Q: What does r²SCAN ΔSCF give for an In atom (with a share of the trapped electrons; neighbours O at 2.08, 2.10 and 2.36 Å; nearest metal Zn at 2.93 Å; 3.27 Å from the defect) at an O vacancy holding one H (charge -1; as H on metal; the missing O was bonded to 2 In, 1 Ga and 1 Zn; nearest metals Zn at 1.6 Å, Ga at 2.2 Å, In at 2.4 Å, Ga at 3.1 Å and In at 3.3 Å) in InGaZnO4 (amorphous) (remark: not checked against measurements; a learned potential made the glass; metals trap two of the electrons, and in HSE06 such forms are almost never as stable as charge +1; without the cell's charged background, about 0.2 eV higher per unit of positive charge)?
A: The In 3d core-level binding energy shift relative to the In average in the defect-free film is -0.23 eV.